Computed values

crystal, case, method, result
gaseous GaMe(OEt), name: ethoxo(methyl)gallium, ωB97M-V//ωB97X-D3(BJ), Ga(4s) character of the attached electron's orbital at the anion's equilibrium geometry 32 %; Ga(4p) character of the attached electron's orbital at the anion's equilibrium geometry 29 %; C(2p) character of the attached electron's orbital at the anion's equilibrium geometry 18 %; O(2p) character of the attached electron's orbital at the anion's equilibrium geometry 7 %; proportion of the additional electron's orbital in the relaxed negative ion not described by the free atoms' occupied shells 7 %; rms radius of the added electron's orbital at the anion equilibrium geometry 2.1 Å
gaseous GaCl2(NEtMe), name: dichloro(ethylmethylamido)gallium, ωB97M-V//ωB97X-D3(BJ), Ga(4s) character of the attached electron's orbital at the anion's equilibrium geometry 32 %; Ga(4p) character of the attached electron's orbital at the anion's equilibrium geometry 24 %; Cl(3p) character of the attached electron's orbital at the anion's equilibrium geometry 18 %; N(2p) character of the attached electron's orbital at the anion's equilibrium geometry 14 %; proportion of the additional electron's orbital in the relaxed negative ion not described by the free atoms' occupied shells 7 %; rms radius of the added electron's orbital at the anion equilibrium geometry 2.1 Å
gaseous Ga(OEt)3, name: triethoxogallium, ωB97M-V//ωB97X-D3(BJ), Ga(4s) character of the attached electron's orbital at the anion's equilibrium geometry 32 %; Ga(4p) character of the attached electron's orbital at the anion's equilibrium geometry 30 %; O(2p) character of the attached electron's orbital at the anion's equilibrium geometry 24 %; proportion of the additional electron's orbital in the relaxed negative ion not described by the free atoms' occupied shells 7 %; rms radius of the added electron's orbital at the anion equilibrium geometry 1.9 Å